Calculated properties

- ordered ZnSe0.25S0.75 (No. 215), Cu_i defect, ordered alloy: hybrid DFT (HSE06) Cu–S nearest-neighbour bond length for charge +1 2.34 Å
- 1T-HfS2, Cu_Hf defect: DD-RSH-CAM Cu–S nearest-neighbour bond length for charge 0 2.36 Å, Cu off-site displacement, q = 0 0.26 Å, Cu–S nearest-neighbour bond length for charge -1 2.46 Å, Cu off-site displacement, q = -1 0.00 Å, Cu–S nearest-neighbour bond length for charge -2 2.45 Å, Cu off-site displacement, q = -2 0.01 Å